Calculations on trigonal HgCd2Zn3Te6 [P3m1, No. 156] with rVV10 yield a ΔH_f of -0.3 eV atom⁻¹.
Calculations on Sr3AsP [Pmmn] with LDA yield a ΔH_f of -1.1 eV atom⁻¹.
Calculations on CrCu5 [Cmmm] with PBEsol (remark: doubtful: it relaxed to a cell whose proportions differ from the given one's by over 8%) yield a ΔH_f of 0.2 eV atom⁻¹.
With WC, we obtain for tetragonal BaRhCoP2 [I-4m2, No. 119] a ΔH_f of -0.9 eV atom⁻¹.
With PBEsol, we obtain for CaAgAs [F-43m] a ΔH_f of -0.6 eV atom⁻¹.
Calculations on tetragonal Zr4W [I4/m, No. 87] with r2SCAN yield a ΔH_f of 0.1 eV atom⁻¹.
Calculations on monoclinic Mg2Ge2P3N [C2, No. 5] with HSE06 (remark: doubtful: it includes the strain energy of another functional's geometry) yield a ΔH_f of -0.4 eV atom⁻¹.
Calculations on monoclinic VMoSb4 [Cm, No. 8] with OFR2 yield a ΔH_f of -0.1 eV atom⁻¹.
With PET-MAD-S 1.6 (machine-learned potential), we obtain for tetragonal WCu2In [P4/mmm, No. 123] a ΔH_f of 0.4 eV atom⁻¹.
Calculations on orthorhombic MgYZn4 [Immm, No. 71] with HSE06 yield a ΔH_f of -0.2 eV atom⁻¹.
With MACE-MPA-0 (machine-learned potential), we obtain for CaMg2Pt2 [I4/mmm] a ΔH_f of -0.8 eV atom⁻¹.
Calculations on hexagonal Cu7Al [P-6m2, No. 187] with PET-MAD-S 1.6 (machine-learned potential) yield a ΔH_f of -0.1 eV atom⁻¹.
Calculations on Ga2IBr3 [Cm] with PET-OMat-S+D3(BJ) (machine-learned potential) yield a ΔH_f of -0.9 eV atom⁻¹.
With SCAN, we obtain for LuIn2Al [P4/mmm] (remark: doubtful: it includes the strain energy of another functional's geometry) a ΔH_f of -0.4 eV atom⁻¹.
With r²SCAN+D3(BJ), we obtain for rhombohedral CdHg4Zn3Se8 [R3m, No. 160] (remark: doubtful: it includes the strain energy of another functional's geometry) a ΔH_f of -0.5 eV atom⁻¹.
With rVV10, we obtain for monoclinic Sn2W2S3Se5 [Pm, No. 6] a ΔH_f of -0.4 eV atom⁻¹.